Calculated properties

Task: estimate the PBEsol result for Pt substituting for Ta in M-type LuTaO4 [C2/c] (1 in 4).
Answer: net spin moment of the cell 0.999 μB and largest spin moment on one atom 0.363 μB

Task: estimate the r2SCAN result for the (110) surface of Mg3AgCu2 [P4/mmm] (4.4 Å film).
Answer: surface energy 1.0 J/m2

Task: estimate the WC result for the point defect Au<sub>Pt</sub> (site 4 of 5) in RuPt<sub>12</sub>Pd<sub>3</sub> [P4/mmm] (substituted fraction x = 1/24).
Answer: density of states within about 0.4 eV of the Fermi level 1.499 states/eV per atom

Q: What does HSE06 give for the point defect Cr<sub>Si</sub> in MgSiO<sub>3</sub> post-perovskite [Cmcm] (x_Cr = 8.33%)?
A: The calculated widest gap near the Fermi level is 2.664 eV, the calculated gap between filled and empty levels is 2.664 eV, the net spin moment of the cell is 2 μB and the largest spin moment on one atom is 1.800 μB.
In the lab, undoped MgSiO3 (enstatite, Pbca) shows a band gap of 8.8 eV (300 K, normal-incidence specular reflectance).

Task: estimate the PBEsol result for the (11-20) surface of MnHgTe2 [R-3m] (7.6 Å film).
Answer: net magnetic moment 0.8 μB/atom

Q: What does HSE06 give for the (100) surface of Ta<sub>3</sub>V<sub>2</sub>C<sub>5</sub> [C2/m] (film 17.7 angstroms in thickness)?
A: The density of states within about 0.2 eV of the Fermi level is 0.217 states/eV per atom.

Task: estimate the PBEsol result for Hf<sub>2</sub>ZrO [C2].
Answer: formation energy -1.5 eV/atom

Task: estimate the PBEsol result for a neutral Ru-on-Sb antisite in Mg2RuCoSb2 [C2/c] (24-atom cell, from the pure elements).
Answer: formation energy 2.5 eV

Q: What does r2SCAN give for the point defect P<sub>Zn</sub> in chalcopyrite ZnGeAs<sub>2</sub> (substituted fraction x = 1/16)?
A: The calculated gap between filled and empty levels is 0.000 eV.

Task: estimate the HISS result for the (101) surface of Ti<sub>2</sub>Ag [I4/mmm] (film 5.6 angstroms in thickness).
Answer: work function 3.4 eV

Q: What does LDA give for the (101) surface of KRh<sub>2</sub>P<sub>2</sub> [I4/mmm] (film 7.4 angstroms in thickness)?
A: The work function is 4.7 eV.

Q: What does PBEsol give for the neutral point defect Va<sub>Mn</sub> (next to 2 Al, 6 Mn and 6 V) in V<sub>5</sub>Mn<sub>6</sub>Al [Immm] (24-site supercell)?
A: The density of states within about 0.4 eV of the Fermi level is 0.746 states/eV per atom, the spin polarisation near the Fermi level is -22.71 %, the net spin moment of the cell is 3.525 μB and the largest spin moment on one atom is 0.814 μB.

Q: What does r2SCAN+SOC give for the (10-10) surface of Cu<sub>3</sub>Sn<sub>2</sub>Bi [P6<sub>3</sub>/mmc] (film 10.9 angstroms in thickness)?
A: The calculated band gap is 0.0 eV.

Task: estimate the PBEsol result for the point defect Sb<sub>Sn</sub> in SnC [R-3m] (substituted fraction x = 1/14).
Answer: substitution energy 1.1 eV

Q: What does PBEsol give for Hf<sub>2</sub>TiSiC<sub>4</sub> [P3m1]?
A: The shear modulus (Hill average) is 47.64 GPa, the Young's modulus (Hill average) is 130.5 GPa, the elastic constant C11 is 246.0 GPa, the elastic constant C12 is 120.2 GPa and the elastic constant C13 is 131.2 GPa.

Q: What does BLYP give for the neutral point defect Va<sub>Rh</sub> in V<sub>6</sub>RhCu [Pm-3] (32-site supercell)?
A: The density of states within about 0.4 eV of the Fermi level is 1.240 states/eV per atom.

Q: What does r2SCAN+D3(BJ) give for the point defect As<sub>S</sub> (site 6 of 6) in HfTiPtS<sub>6</sub> [P3m1] (substituted fraction x = 1/24) (remark: doubtful: the moment doesn't fit the electron count, so bands are partly filled on this k-mesh)?
A: The net spin moment of the cell is 0.748 μB and the largest spin moment on one atom is 0.199 μB.

Task: estimate the MACE-MPA-0 (machine-learned potential) result for the point defect P<sub>Ge</sub> (site 2 of 6) in Ge<sub>6</sub>Si<sub>5</sub>C [Pm] (substituted fraction x = 1/12).
Answer: substitution energy -0.4 eV

Q: What does HSE06 give for the neutral point defect Vac<sub>Si</sub> in MgScAu<sub>2</sub>Si<sub>2</sub> [P-6m2] (24-site supercell)?
A: The density of states within about 0.4 eV of the Fermi level is 0.290 states/eV per atom.

Q: What does r2SCAN+SOC give for Si substituting for Ga in Ta5Ga2C3 [R-3m] (1 in 8)?
A: The substitution energy is 0.3 eV.

Task: estimate the LDA result for a neutral Ga interstitial in AgGa7 [Fm-3m] (32-atom cell, Ag-rich) (remark: doubtful: it includes the strain energy of another functional's geometry).
Answer: formation energy 0.3 eV

Q: What does PBEsol give for TaRu<sub>2</sub>Ge [I4/mmm]?
A: The lowest optical phonon at the zone centre (negative if imaginary) is 118.3 cm⁻¹.

Q: What does optB88-vdW give for F substituting for O in Ba2LaIrO6 [R-3] (1 in 18)?
A: The density of states within about 0.4 eV of the Fermi level is 0.440 states/eV per atom, the spin polarisation near the Fermi level is -40.40 %, the net spin moment of the cell is 4.772 μB and the largest spin moment on one atom is 0.986 μB.

Q: What does PBEsol give for the (11-20) surface of FeCo3 [R-3m] (6.2 Å film)?
A: The net magnetic moment is 1.9 μB/atom.

Q: What does r2SCAN+SOC give for the neutral point defect Ag<sub>Zn</sub> (next to 4 Ag, 4 Rh and 6 Zn) in Rh<sub>2</sub>AgZn<sub>3</sub> [P4/mmm] (supercell size: 24 atoms, reference: pure elements)?
A: The formation energy is 1.2 eV.

Task: estimate the PBEsol result for the point defect O<sub>N</sub> (next to 3 Ga and 3 In) in Sc<sub>3</sub>In<sub>2</sub>GaN<sub>6</sub> [P-3m1] (substituted fraction x = 1/18).
Answer: substitution energy -2.8 eV

Task: estimate the r2SCAN result for the neutral point defect Pt<sub>i</sub> in PtSe [P4<sub>2</sub>/m] (32-atom supercell, Pt-rich conditions).
Answer: formation energy 3.1 eV

Q: What does HISS give for a sheet of CBiO3 [R-3m] (2 layers)?
A: The electron affinity is 2.6 eV.

Q: What does HSE06 give for the (010) surface of Co<sub>2</sub>PtNi<sub>3</sub> [Amm2] (film 3.9 angstroms in thickness) (remark: doubtful: the run may have ended in a false, metastable or unconverged electronic or spin state)?
A: The work function is 4.5 eV.

Q: What does HSE12s give for the neutral point defect Ag<sub>Al</sub> in Ag<sub>5</sub>Al [P4/mmm] (24-site supercell)?
A: The density of states within about 0.4 eV of the Fermi level is 0.254 states/eV per atom.

Q: What does PBEsol give for a slab cut parallel to the (001) plane of MgZrN<sub>2</sub> (thickness ≈ 11 Å, indexed as {11-20} in the underlying hexagonal cell)?
A: The lattice constant a is 4.444 Å, the lattice constant b is 6.404 Å, the mean distance to the nearest neighbour is 2.066 Å and the height between the outermost atoms is 9.396 Å.

Q: What does EV93 give for RuPt<sub>2</sub>CuAl<sub>2</sub> [P-4m2]?
A: The density of states within about 0.4 eV of the Fermi level is 0.705 states/eV per atom.